| Compound | Symmetry | System | Theory | Remark | Result |
|---|---|---|---|---|---|
| Ga substituting for Al near the a-Al2O3/a-In3GaZn2O8 interface | - | 0.3 Å into the amorphous In3GaZn2O8 from interface 1, at a site bonded to 5 O | r2SCAN meta-GGA | one site in one model; shallow levels aren't counted | equilibrium charge state over the entire bandgap of amorphous In3GaZn2O8 0.00 e |
| titanium monosilicide (TiSi) | Pnma | Ga in solid solution, rich limits set by the pure elements or spontaneous vacancies, ignoring other compounds | optB86b-vdW on r2SCAN geometries | not checked against measurements | equilibrium interstitial diffusion activation energy Q in the Ti-rich limit, measured from its lowest-energy site 6.89 eV; equilibrium interstitial diffusion activation energy Q in the Si-rich limit, measured from its lowest-energy site 5.35 eV |
| ZrO2(-111) (monoclinic, hydroxylated, bridging OH at 4.5 nm⁻²) | - | Zr atom (in C4H12N2Zr; bonded to 2 N, and to 4 O of the surface) of the adsorbed product of the step O-H* + O-Zr(NMe2)3* → (O)2Zr(NMe2)2* + HNMe2 (earlier: Zr(NMe2)4 binds at O-H and loses NMe2 as HNMe2), coverage 0.75 per nm² | r2SCAN ΔSCF on r2SCAN+rVV10 geometries | its lab check passed, but had no case like this; the product may have lower forms; less sure for a transition metal in a compound | Zr 3d5/2 CLS relative to the substrate component -0.94 eV; initial-state Zr 3d5/2 chemical shift referenced to the substrate signal -0.99 eV; final-state component of the Zr 3d5/2 CLS (referenced to the substrate line) 0.05 eV |
| cubic scandium(III) oxide | Ia-3 | F on the O site, net spin 1 μB at charge 0 and 0 μB at charge -1 | HSE06 hybrid DFT | - | (0/1-) thermodynamic transition level above the valence band edge 5.38 eV; (0/1-) thermodynamic transition level below the conduction band edge 0.32 eV |
| AlF3/α-AlF3(01-12) with one AlF3 unit added | - | ligand transfer F* + Al(NMe2)3 → NMe2* + AlF(NMe2)2, which hands NMe2 to the added Al atom (originally bonded to 5 F), 1.92 nm² cell | rev-vdW-DF2//r2SCAN+rVV10 | not checked against measurements; the product has a lower form | energy of the separated products relative to the most strongly bound state found 2.60 eV |
| aqueous equilibrium [Hf(C2H3O2)(OH)(H2O)4]²⁺ + H2O ⇌ [Hf(C2H3O2)(OH)2(H2O)4]⁺ + H⁺ | - | ligand, in any protonation state: acetate | ωB97M-V/SMD//B3LYP-D4 with no outer waters and a literature proton hydration energy | this method missed its lab check; the method's mean absolute error on like measurements is 4.1 log units | ionisation constant pKa at 25 °C 0.3; standard-state reaction Gibbs free energy (25 °C) 1.5 kJ mol⁻¹ |
| Cu(P(CH3)3)(acac) adsorbed on Al/Cu-terminated θ-CuAl2(101) | - | acac: acetylacetonate | rev-vdW-DF2 | some starts fell apart, so it may be short-lived | shortest Cu-Cu bond length at the adsorbate/surface interface 2.37 angstrom; d_min(Cu–Al), adsorbate Cu to surface Al 2.63 angstrom; d_min(O–Al), adsorbate O to surface Al 1.88 angstrom; longest C-C bond length in the adsorbate 1.49 angstrom; length of the longest C-O bond within the adsorbed species 1.32 angstrom; Cu–O bond length in the adsorbate 2.17 angstrom |
| clean Co(0001) | - | surface Co atom (bonded to 9 Co, and to Cl of the adsorbate; 0.1 Å above the adsorbate-free surface's top heavy atom; one of 4 alike) beside intact adsorbed HfCp2Cl2, coverage 1.19 per nm² | r2SCAN+rVV10 | - | shortest Co–Co bond 2.42 angstrom; largest bonded Co–Co distance 2.54 angstrom; cobalt–chlorine bond distance to the adsorbate 2.46 angstrom |
| NaCl-type GaN with 8.33% Be and 8.33% Ge substitution on the cation sublattice | - | stress-free, one quasi-random Ga40Be4Ge4N48 cell | r2SCAN meta-GGA | the same calculation in r2SCAN+rVV10 missed its lab check | total energy relative to the wurtzite structure 921.1 meV per formula unit |
| interstitial H near the interface of GeO2 on Ge(001) | - | 0.3 Å into the amorphous GeO2 from interface 1, bonded to 1 O at charge +1, bonded to 1 Ge at charge -1 | HSE06 hybrid DFT | one site in one model | net spin magnetic moment in charge state -1 0.00 Bohr magnetons; minimum bond length at the H atom (H–Ge bond), charge state -1 1.514 angstrom; Q(H) from IAO analysis, charge state -1 -0.01 e |
| non-crystalline Ga2O3 | - | Ga atom (neighbours O at 1.79, 1.83, 1.86 and 1.94 Å; nearest metal Ga at 2.89 Å; 1.94 Å from the defect) at an O vacancy (charge +2; the missing O was bonded to 3 Ga; nearest metals Ga at 1.9 Å, Ga at 2.1 Å, Ga at 2.4 Å, Ga at 3.5 Å and Ga at 3.5 Å) | LAK on r2SCAN geometries | such values missed their lab check; a learned potential made the glass | NQCC C_Q for Ga-71 24.6 MHz; quadrupolar asymmetry parameter ηQ 0.52 |
| Si0.5Ge0.5(100) with all dimers as OH–Si–Ge–H, alternating in orientation along the row | - | C atom (in C2H5; bonded to 2 H and C, and to Si of the surface) of reacted AlEt3 (split into C4H11AlO (with OH from the slab, with no bond to the surface) and C2H5 (on Si)), coverage 0.82 per nm² | r2SCAN+rVV10 | one random arrangement of the alloy; other products may be lower | carbon–hydrogen bond length 1.10 angstrom; bond length d(C-C) 1.53 angstrom; adsorbate–surface C–Si bond length 1.91 angstrom; vertical offset Δz from the highest non-H atom of the pre-adsorption surface 0.3 angstrom |
| gallium antimonide (GaSb) | - | H on the Sb site, neutral, H relaxed off the site, like an interstitial beside a vacancy, 1e20 defects/cm³ | r2SCAN + T-matrix and Boltzmann transport | this method missed its lab check; rough, as an atom is too loosely held to be harmonic | 200 K lattice thermal conductivity 10.9 W/mK; 400 K lattice thermal conductivity 7.40 W/mK; 600 K lattice thermal conductivity 5.74 W/mK |
| S diffusion along the coincidence interface of Ir(111) with bcc Ta(110) | - | matched at 6:5 surface cells, rotated by 19.5°, Ta strained by 0.8% and -1.3% | RPBE | the same calculation in r2SCAN missed its lab check; an idealized interface; metastable, as the host can rebuild around the defect | energy difference between the substitutional S–vacancy pair on Ir sites and the most stable state of S there 0.43 eV |
| bare Ru(0001) | - | band of the antisymmetric stretch of H bonded to Ru and Si (mixed with the bend of SiH bonded to three Ru; symmetric stretch of H bonded to Ru and Si; one mode per cell) at the reacting site before the step SiH3* → SiH2* + H* (earlier: SiH4 dissociates at its bond to H), 1.0 nm² cell | DFT (PBEsol) | not checked against measurements; other bonds also changed, which the equation doesn't show | surface-normal component of the infrared intensity per cell 3.6 km/mol |
| amorphous 2:3:1 indium-gallium-zinc oxide | - | O atom (bonded to 3 Ga; 2.57 Å from the defect) at an O vacancy holding one H (charge +1; as H on metal; the missing O was bonded to 1 In, 2 Ga and 1 Zn; nearest metals Ga at 2.0 Å, Zn at 2.1 Å, In at 2.3 Å, Ga at 2.4 Å and Ga at 3.4 Å) | HSE06 on r2SCAN geometries | such values missed their lab check; a learned potential made the glass; includes a lasting rearrangement of the glass | ¹⁷O C_Q 6.15 MHz |